Simulation summary

## gas-phase reaction HfCpCl3 + Si(OH)(OSiH3)3 → Hf(OSi(OSiH3)3)CpCl2 + HCl, second reactant: a molecular model of a lone silanol; surface modeled: silica
ωB97X-D3(BJ) results
reacting Hf-Cl bond length in reactant 1: 2.35 angstrom
BO_Mayer(Hf–Cl) of the reacting bond in reactant 1: 1.10
net charge on the Hf atom in reactant 1 by Hirshfeld partitioning: 0.56 e
reacting H-O bond distance in reactant 2: 0.96 angstrom
Mayer bond order (MBO) of the reactive H–O bond in the second reactant: 0.93